First-principles data

According to ωB97M-V//ωB97X-D3(BJ), gas-phase Si₂HCl₅ fragmenting into SiCl₃SiHCl and atomic chlorine (parent molecule: pentachlorodisilane) (remark: not checked against measurements) has a dissociation energy at 0 K of 4.65 eV.